Calculated properties

amorphous multicomponent oxide with In, Ga and Zn cations in a mole ratio of 1:1:4, Zn atom (bonded to 3 O; to 4 O without the defect; 2.36 Å from the defect) at an O vacancy holding one H (charge +1; as H on metal; the missing O was bonded to 4 Zn; nearest metals Zn at 1.9 Å, Zn at 2.1 Å, Zn at 2.4 Å, Zn at 2.8 Å and Zn at 2.9 Å)
functional: LAK on r2SCAN geometries
remark: such values missed their lab check; a learned potential made the glass
⁶⁷Zn quadrupolar coupling constant C_Q: 43.1 MHz

amorphous multicomponent oxide with In, Ga and Zn cations in a mole ratio of 1:1:2, Zn atom (bonded to 4 O; 3.56 Å from the defect) at an O vacancy holding one H (charge -1; as H on metal; the missing O was bonded to 2 Ga and 1 Zn; nearest metals Ga at 1.6 Å, Zn at 2.0 Å, In at 3.0 Å, Zn at 3.2 Å and Zn at 3.4 Å)
functional: LAK on r2SCAN geometries
remark: such values missed their lab check; a learned potential made the glass; it may ionize in a larger cell; metals trap two of the electrons, and in HSE06 such forms are almost never as stable as charge +1; includes a lasting rearrangement of the glass
⁶⁷Zn quadrupolar coupling constant C_Q: -12.9 MHz

InGaZnO4 (amorphous, low density, 5.24 g/cm³), Zn atom (bonded to 4 O; 3.62 Å from the defect) at an O vacancy holding one H (charge +1; as H on metal; the missing O was bonded to 2 Ga and 1 Zn; nearest metals Ga at 1.8 Å, Zn at 2.0 Å, Ga at 2.7 Å, Zn at 3.1 Å and Zn at 3.6 Å)
functional: HSE06 on r2SCAN geometries
remark: such values missed their lab check; a learned potential made the glass
⁶⁷Zn quadrupolar coupling constant C_Q: 33.4 MHz

amorphous In-Zn mixed oxide with a molar In-to-Zn ratio of 1:1, Zn atom (bonded to 4 O; 2.87 Å from the defect) at an O vacancy (charge +2; the missing O was bonded to 2 In and 1 Zn; nearest metals In at 2.1 Å, Zn at 2.2 Å, In at 2.3 Å, Zn at 2.9 Å and In at 2.9 Å)
functional: LAK on r2SCAN geometries
remark: such values missed their lab check; a learned potential made the glass
⁶⁷Zn quadrupolar coupling constant C_Q: 17.6 MHz

amorphous Ga-Zn mixed oxide with a molar Ga-to-Zn ratio of 1:2, Zn atom (bonded to 4 O; 3.46 Å from the defect) at an O vacancy holding one H (charge -1; as H on metal; the missing O was bonded to 2 Ga and 1 Zn; nearest metals Ga at 1.6 Å, Ga at 1.7 Å, Zn at 2.1 Å, Zn at 2.6 Å and Zn at 3.5 Å)
functional: r²SCAN
remark: such values missed their lab check; a learned potential made the glass; metals trap two of the electrons, and in HSE06 such forms are almost never as stable as charge +1
⁶⁷Zn quadrupolar coupling constant C_Q: -23.8 MHz
EFG asymmetry parameter η: 0.42

amorphous In-Zn oxide (In:Zn = 1:3), Zn atom (bonded to 4 O; 2.83 Å from the defect) at interstitial H (charge +1; as a hydroxyl; nearest metals Zn at 2.4 Å, Zn at 2.5 Å, Zn at 2.6 Å, In at 2.7 Å and Zn at 2.8 Å)
functional: r²SCAN
remark: such values missed their lab check; a learned potential made the glass; includes a lasting rearrangement of the glass
⁶⁷Zn quadrupolar coupling constant C_Q: -22.8 MHz
EFG asymmetry parameter η: 0.47

amorphous Ga-Zn mixed oxide with a molar Ga-to-Zn ratio of 2:1, Zn atom (neighbours O at 1.89, 1.91, 2.05 and 2.05 Å; nearest metal Ga at 2.80 Å; 3.63 Å from the defect) at an O vacancy (charge +2; the missing O was bonded to 2 Ga and 2 Zn; nearest metals Ga at 1.8 Å, Zn at 2.3 Å, Zn at 2.6 Å, Ga at 2.6 Å and Zn at 3.0 Å)
functional: HSE06 on r2SCAN geometries
remark: such values missed their lab check; a learned potential made the glass; includes a lasting rearrangement of the glass
⁶⁷Zn quadrupolar coupling constant C_Q: -27.0 MHz
EFG asymmetry parameter η: 0.68

amorphous multicomponent oxide with In, Ga and Zn cations in a mole ratio of 5:1:6, Zn atom (bonded to 4 O; 3.64 Å from the defect) at an O vacancy holding one H (charge -1; as H on metal; the missing O was bonded to 2 In and 2 Zn; nearest metals In at 1.6 Å, In at 1.9 Å, In at 2.5 Å, Zn at 2.5 Å and Zn at 2.8 Å)
functional: r²SCAN
remark: such values missed their lab check; a learned potential made the glass; it may ionize in a larger cell; metals trap two of the electrons, and in HSE06 such forms are almost never as stable as charge +1; includes a lasting rearrangement of the glass
⁶⁷Zn quadrupolar coupling constant C_Q: 14.0 MHz
EFG asymmetry parameter η: 0.61

amorphous multicomponent oxide with In, Ga and Zn cations in a mole ratio of 2:1:2, Zn atom (bonded to 4 O at 1.90 to 2.10 Å), pristine, quenched model 3
functional: HSE06 on r2SCAN geometries
remark: such values missed their lab check; a learned potential made the glass
⁶⁷Zn quadrupolar coupling constant C_Q: -25.2 MHz

amorphous multicomponent oxide with In, Ga and Zn cations in a mole ratio of 1:2:1, Zn atom (bonded to 4 O; 3.34 Å from the defect) at interstitial H (charge -1; as a hydroxyl; nearest metals Ga at 2.3 Å, In at 2.5 Å, Ga at 2.6 Å, In at 2.8 Å and Ga at 2.9 Å)
functional: HSE06 on r2SCAN geometries
remark: such values missed their lab check; a learned potential made the glass; it may ionize in a larger cell; metals trap two of the electrons, and in HSE06 such forms are almost never as stable as charge +1; includes a lasting rearrangement of the glass
⁶⁷Zn quadrupolar coupling constant C_Q: 20.1 MHz

amorphous multicomponent oxide with In, Ga and Zn cations in a mole ratio of 2:1:1, Zn atom (bonded to 5 O; to 4 O without the defect; 3.57 Å from the defect) at an O vacancy (charge 0; the missing O was bonded to 2 In and 2 Zn; nearest metals Zn at 1.6 Å, In at 1.9 Å, In at 2.2 Å, Zn at 2.4 Å and In at 3.5 Å)
functional: HSE06 on r2SCAN geometries
remark: such values missed their lab check; a learned potential made the glass
⁶⁷Zn quadrupolar coupling constant C_Q: 14.0 MHz

amorphous Ga-Zn mixed oxide with a molar Ga-to-Zn ratio of 1:5, Zn atom (bonded to 3 O; to 4 O without the defect; 2.79 Å from the defect) at an O vacancy holding two H (charge 0; as two H on metals; the missing O was bonded to 4 Zn; nearest metals Zn at 1.7 Å, Zn at 1.8 Å, Zn at 2.8 Å, Zn at 2.9 Å and Zn at 3.7 Å)
functional: LAK on r2SCAN geometries
remark: such values missed their lab check; a learned potential made the glass
⁶⁷Zn quadrupolar coupling constant C_Q: 57.4 MHz